monoclinic gallium telluride (C2/m) by r²SCAN+rVV10 and r²SCAN => conduction-band Fröhlich electron–phonon coupling constant 0.275, E<sub>b</sub> (electron polaron) 6.3 meV, effective mass of the electron polaron 0.25 m₀, Fröhlich polaron coupling constant for holes 0.409, polaronic binding energy of a hole 9.5 meV, hole effective mass including the polaron correction 0.43 m₀
Cu<sub>2</sub>Al<sub>2</sub>TeS<sub>3</sub> (C2), conduction-band electrons by r²SCAN with spin–orbit coupling => thermopower at 300 K for a doping level of 1e+18 cm⁻³ -331 uV/K, thermopower at 300 K for a doping level of 1e+19 cm⁻³ -150 uV/K, thermopower at 300 K for a doping level of 1e+20 cm⁻³ -47 uV/K
BaAl2(P2O7)2 (P-1), holes by r²SCAN with spin–orbit coupling => thermopower at 300 K for a doping level of 1e+18 cm⁻³ 725 uV/K, thermopower at 300 K for a doping level of 1e+19 cm⁻³ 527 uV/K, thermopower at 300 K for a doping level of 1e+20 cm⁻³ 329 uV/K, thermopower at 300 K for a doping level of 1e+21 cm⁻³ 138 uV/K
lithium monophosphide (P2<sub>1</sub>/c), holes in the valence band by HSE06 with spin–orbit coupling => thermopower at 900 K for a doping level of 1e+18 cm⁻³ 685 uV/K, thermopower at 900 K for a doping level of 1e+19 cm⁻³ 487 uV/K, thermopower at 900 K for a doping level of 1e+20 cm⁻³ 292 uV/K, thermopower at 900 K for a doping level of 1e+21 cm⁻³ 118 uV/K
Sr<sub>6</sub>Ta<sub>2</sub>O<sub>11</sub> (P1) by DFT (r2SCAN) => largest linear electro-optic coefficient 1.09 pm/V, maximum electro-optic figure of merit n³r 7.54 pm/V, maximum electro-optic figure of merit n³r/ε (ε along the field) 0.46 pm/V
YAgTeS (R-3m) by r²SCAN+rVV10 => average on-site harmonic force constant for silver 38 N/m, average on-site harmonic force constant for yttrium 115 N/m, average on-site harmonic force constant for tellurium 82 N/m, average on-site harmonic force constant for sulfur 120 N/m
Cu2Ti3O8 (C2/m) by DFT (r2SCAN) => average on-site harmonic force constant for copper 158 N/m, average on-site harmonic force constant for titanium 316 N/m, average on-site harmonic force constant for oxygen 209 N/m
FeTi<sub>3</sub>Sn<sub>2</sub>(PO<sub>4</sub>)<sub>6</sub> (P1) by r²SCAN+U (remark: without LO-TO splitting) => highest optical phonon frequency at Γ 1242 cm^-1
CeCr<sub>2</sub>Al<sub>20</sub> (Fd-3m) by DFT (r2SCAN) => per-axis rms displacement of Ce atoms from equilibrium at 298 K 0.070 angstrom, per-axis rms displacement of Cr atoms from equilibrium at 298 K 0.066 angstrom, per-axis rms displacement of Al atoms from equilibrium at 298 K 0.089 angstrom
iron dititanate (C2/c), at T = 600 K by r²SCAN+U => median free path ℓ of the phonons that carry heat 10 nm, median v<sub>g</sub> of heat-carrying phonons 3.7 km/s, κ-weighted median phonon relaxation time 2.2 ps
triclinic NaTiSi<sub>2</sub>O<sub>6</sub>, at T = 600 K by r²SCAN+U => 50% thermal conductivity accumulation frequency at 100 nm grain size 109 cm^-1, 90% thermal conductivity accumulation frequency at 100 nm grain size 551 cm^-1
cadmium phosphite (R-3) by DFT (r2SCAN) => average frequency weighted by the Cd partial VDOS 121 cm^-1, average frequency weighted by the H partial VDOS 1436 cm^-1, average frequency weighted by the P partial VDOS 582 cm^-1, average frequency weighted by the O partial VDOS 478 cm^-1